Simulation summary

[optB88-vdW] ZnO (zinc monoxide), +0.5% uniaxial strain along [1-100]: calculated band gap = 0.95 eV [experimental value: unstrained ZnO (wurtzite, P63mc): band gap 3.44 eV (direct, low temperature)]
[HSE06] Cu2BeSiS4 (I-42m, #121), +3% biaxial strain in the (100) plane, other dimensions held: calculated band gap = 2.64 eV
[LDA (VWN)] YGe (P2_1/m, #11): calculated band gap = 0.00 eV [experimental value: YGe (Cmcm): band gap 0 eV (metallic, no gap)]
[r2SCAN+rVV10] cubic SnRuMn2 (F-43m, #216), -0.5% biaxial strain in the (111) plane: calculated band gap = 0.00 eV
[MS2] Al3InP4 (I-42m, #121): calculated band gap = 2.03 eV
[HISS+SOC] In2Ga2P3Bi (Cmm2, #35): calculated band gap = 0.27 eV
[HSE06] 2H-carborundum (P6_3mc, #186), +3% shear strain between [1-100] and [0001]: calculated band gap = 3.17 eV [experimental value: unstrained SiC (2H, P63mc): band gap 3.33 eV (indirect)]
[HSE06] InFrO2 (I-42d, #122), +2% uniaxial strain along [100]: calculated band gap = 3.03 eV
[r2SCAN+D3(BJ)] AgBrCl (P2_1/m, #11), +2% uniaxial strain along [010], other dimensions held: calculated band gap = 0.00 eV
[HSE06] Nb4Zr (C2/m, #12): calculated band gap = 0.00 eV
[HSE06] LaTaO4 (lanthanum orthotantalate) (C2/m, #12): calculated band gap = 5.19 eV
[vdW-DF3-opt2] MgIn2O4 (magnesium indate) (P2_1/m, #11): calculated band gap = 1.34 eV
[LDA] TlCl2Br (Cm): calculated band gap = 1.77 eV
[HSE06] PtPd2NiV8 (C2/m, #12): calculated band gap = 0.00 eV
[r2SCAN+SOC] InCu4Mg (F-43m, #216): calculated band gap = 0.00 eV
[LDA] ScAuFr2Br2Cl4 (I4/mmm, #139): calculated band gap = 2.02 eV
[mTASK] WO3 (tungstia) (Pbcm, #57): calculated band gap = 2.33 eV [experimental value: WO3 (phase not stated): band gap 2.8 eV (indirect, approximate)]
[PBEsol] LuCaNaH6 (P-6, #174), -1.5% biaxial strain in the (0001) plane, other dimensions held: calculated band gap = 2.95 eV
[BLYP] Heusler TiCo2Al (Fm-3m): calculated band gap = 0.00 eV
[HSEsol] Ir2MnTa (P4/mmm, #123) (remark: doubtful: it relaxed to a cell whose proportions differ from the given one's by over 8%): calculated band gap = 0.00 eV
[HSE06] Rh2In2Sn (P-3m1), -1.5% biaxial strain in the (0001) plane: calculated band gap = 0.00 eV
[HSE06] CsLiI2 (P4/nmm), -1.5% uniaxial strain along [001]: calculated band gap = 4.79 eV
[r2SCAN+SOC] Zn3Hg2Te5 (R3m), on the lattice of Cd3Hg2Te5: calculated band gap = 0.00 eV
[HSEsol] AlP (aluminum monophosphide) (P4_2/mnm, #136), +1.5% uniaxial strain along [001]: calculated band gap = 2.24 eV [experimental value: unstrained AlP (F-43m): band gap 2.45 eV (300 K)]